Calculated properties

According to r2SCAN+rVV10, a full inhibitor layer of diethyl disulfide (bound by Et2S2 → 2 C2H5S*) on bare Mo(110) (1.54 nm² cell, 2.6 molecules per nm²) has a mean d_S-Mo at the adsorbate-surface interface of 2.45 angstrom, a mean Bader charge of the largest adsorbed fragment of a molecule of -0.62 e and a change in surface dipole moment per simulation cell from the uninhibited surface (positive when its positive end faces outward) of 1.75 e Å.